Q: What does GGA-PBEsol give for BAlN2 in Pca21 (-1.5% biaxial strain in the (001) plane)?
A: The volume is 7.7 Å³ per atom.

Task: estimate the TM result for rhombohedral Co₄NiPd₃ in R-3m.
Answer: density of states within about 0.2 eV of the Fermi level 1.046 states/eV per atom, spin polarisation near the Fermi level -73.03 % and largest spin moment on one atom 1.904 μB

Task: estimate the r²SCAN+SOC result for NbZrW2C4 in P2/m (on the lattice of HfZrW2C4).
Answer: density of states within about 0.2 eV of the Fermi level 0.349 states/eV per atom

Task: estimate the PBEsol+DMFT result for triclinic Mg₂CuAs₂O₈ in P-1.
Answer: largest lasting moment of a d shell in the paramagnet 0.856 μB and largest instantaneous moment of a d shell 0.938 μB

Task: estimate the vdW-DF-C09 result for monoclinic FePd₂Ni in P2/m (P = 8 GPa).
Answer: volume 12.6 Å³ per atom

Q: What does MACE-MPA-0 (machine-learned potential) give for monoclinic La₆SbBi₅ in C2/m (+0.75% strain applied along the [100] axis)?
A: The energy relative to the unstrained cell is 0.438 meV/atom and the uniaxial stress, positive in tension is 0.507 GPa.

Task: estimate the rVV10 result for monoclinic C₄H₂₁NO₆ in P2₁/m (remark: doubtful: the cell isn't fully relaxed).
Answer: electron effective mass 0.86 electron masses

Q: What does HSE give for cubic Y₃ScGa₄ in Im-3m?
A: The density of states within about 0.2 eV of the Fermi level is 0.294 states/eV per atom.